Simulation summary

We ran HSE06 hybrid DFT on pyrite-type OsS2 [Pa-3] and found that its calculated Eg is 0.68 eV. In experiments on it, the optical gap is 2.0 eV (300 K, direct).
When the (100) facet of tetragonal rutile tin dioxide (4.8 Å film) is calculated with r2SCAN meta-GGA (remark: doubtful: it includes the strain energy of another functional's geometry), the E_surf is 1.46 J m-2.
We ran DFT (PBE) on the (100) surface of Pd5Cu2 [C2/m] (5.5 Å film) and found that its D(E) averaged from about 0.2 eV below to about 0.2 eV above EF is 1.438 states/eV per atom.
When the (100) surface of rutile TiO2 [P42/mnm] (4.6 Å film) is calculated with DFT (PBEsol), the E_surf is 0.76 J m-2. Experimentally, TiO2 (rutile, P42/mnm) has a mean surface energy of 2.2 J/m² (surface enthalpy).
We ran HSE06@PBE on GaAlBAs3 [P3m1] and found that its calculated min. direct gap is 0.999 eV.
We ran r2SCAN+D3(BJ) on hexagonal Sb2InP3 [No. 187] (remark: doubtful) and found that its D(E) averaged from about 0.2 eV below to about 0.2 eV above EF is 0.318 states/eV per atom.
When a 2D sheet of 3R-molybdenum disulphide (3 layers) is calculated with HSE06@PBE, the calculated Eg is 1.51 eV.
We ran r2SCAN meta-GGA on the neutral Al vacancy in monoclinic Zr5Al2C3 [No. 12] (30-atom cell) and found that its D(E) averaged from about 0.4 eV below to about 0.4 eV above EF is 0.373 states/eV per atom.